| Crystal | Symmetry | System | Method | Result |
|---|---|---|---|---|
| Hf2IrPd | - | (001)-oriented slab, about 9 Å thick, orientation given in the ordered crystal's axes, with rhodium in place of the outermost iridium | HISS | DOS within ~0.2 eV of EF 0.520 states/eV per atom |
| TiCoNiCu | P4mm | (110) surface, 6.3 Å film | DFT (r2SCAN) | DOS within ~0.2 eV of EF 0.603 states/eV per atom; degree of spin polarisation around EF -22.05 %; maximum site-projected spin moment 1.246 Bohr magnetons |
| rhombohedral Ti2GaN | R3m, no. 160 | - | DFT-PBEsol | DOS within ~0.2 eV of EF 0.459 states/eV per atom; average electron speed at the Fermi level 3.366 10⁵ m/s |
| hexagonal TiCu3 (10-10) | P63/mmc, no. 194 | 9.2 Å slab | HISS | DOS within ~0.2 eV of EF 0.414 states/eV per atom |